DFT results

the Sr3BiN(110) (Pm-3m)/SiC(110) (F-43m) interface was studied in r2SCAN+rVV10, where its work of separation equals 1.75 J/m², its shortest distance across equals 1.76 Å and its interface dipole equals -3.58 eV.
the AlP(110) (F-43m)/ZnSnO3(11-20) (R3c) interface was studied in r2SCAN+rVV10, where its work of separation equals 2.13 J/m², its shortest distance across equals 1.68 Å and its interface dipole equals -0.835 eV.